Simulation summary

According to r2SCAN, hexagonal H3 O9 P3 Sc2(11$\bar{2}$2) surface (P6$_3$/m) (terminated by H (out of H$_2$O$_2$) over O, O (out of PO), HO (out of HPO), Sc$_2$PO, O, P (out of HPO), P (out of PO), HO$_2$ (out of H$_2$O$_2$) and 2 O) has a position of filled surface states above the valence band edge of 0.51 eV, an empty surface state depth below E$_C$ of 0.16 eV and a half the trace of the surface stress tensor (tensile positive) of 0.1 N/m.
According to r2SCAN, trigonal Ag2 Ba1 Mg1 O8 V2(10$\bar{1}$0) surface (P$\bar{3}$) (terminated by O (out of AgVO$_2$) over AgVO (out of AgVO$_2$) and O) has a position of filled surface states above the valence band edge of 0.21 eV and a half the trace of the surface stress tensor (tensile positive) of 1.7 N/m.
At the r2SCAN level, tetragonal Co1 Ga2 Se4(001) surface (I$\bar{4}$) (terminated by half a plane of Ga over 2 Se) shows a position of filled surface states above the valence band edge of 0.30 eV, an empty surface state depth below E$_C$ of 0.48 eV and a half the trace of the surface stress tensor (tensile positive) of 0.4 N/m.
At the r2SCAN level, tetragonal Ca1 O4 W1(110) surface (I4$_1$/amd) (terminated by 2 O over CaW) shows a position of filled surface states above the valence band edge of 0.26 eV and a half the trace of the surface stress tensor (tensile positive) of 1.0 N/m.
According to r2SCAN+rVV10, monoclinic Ge1 S3 Sr1(100) surface (C2/m) (terminated by Sr over 2 S) has a position of filled surface states above the valence band edge of 0.38 eV and a half the trace of the surface stress tensor (tensile positive) of -0.8 N/m.
At the r2SCAN+U level, rhombohedral F6 Mn1 Si1(10$\bar{1}$4) surface (R$\bar{3}$) (terminated by F over F and MnSiF$_2$) shows a position of filled surface states above the valence band edge of 0.20 eV, an empty surface state depth below E$_C$ of 0.84 eV and a half the trace of the surface stress tensor (tensile positive) of 0.5 N/m.
According to r2SCAN, the (110) surface of CaTiSiO5 (C2/c) (ending in O over CaSiO) has a position of filled surface states above the valence band edge of 0.84 eV and a half the trace of the surface stress tensor (tensile positive) of 2.0 N/m.
At the r2SCAN level, the (001) surface of Na2S2O6·2H2O (Pnma) (ending in 2 H over O) shows a position of filled surface states above the valence band edge of 0.28 eV, an empty surface state depth below E$_C$ of 0.15 eV and a half the trace of the surface stress tensor (tensile positive) of 0.3 N/m.
According to r2SCAN, rhombohedral Cu1 Gd1 O2(01$\bar{1}$5) surface (R$\bar{3}$m) (terminated by half a plane of GdO$_2$ over Cu) has a position of filled surface states above the valence band edge of 0.57 eV, an empty surface state depth below E$_C$ of 0.89 eV and a half the trace of the surface stress tensor (tensile positive) of 1.1 N/m.
According to r2SCAN, monoclinic Ir1 Se1 Si1(010) surface (P2$_1$/c) (terminated by Si over Se) has a position of filled surface states above the valence band edge of 0.47 eV, an empty surface state depth below E$_C$ of 0.27 eV and a half the trace of the surface stress tensor (tensile positive) of 0.0 N/m.
According to r2SCAN, a (11$\bar{2}$0) slab of natrotantite (Na$_2$Ta$_4$O$_{11}$) (terminated by 2 O (out of TaO$_2$) over half a plane of O, 2 Ta, 2 O, Ta (out of TaO$_2$) and 2 O) has a position of filled surface states above the valence band edge of 0.71 eV and a half the trace of the surface stress tensor (tensile positive) of 4.8 N/m.
According to r2SCAN, monoclinic O6 Rh1 Sb1 Sr2(10$\bar{1}$) surface (P2$_1$/c) (terminated by 2 O over O) has a position of filled surface states above the valence band edge of 0.12 eV, an empty surface state depth below E$_C$ of 0.33 eV and a half the trace of the surface stress tensor (tensile positive) of 0.8 N/m.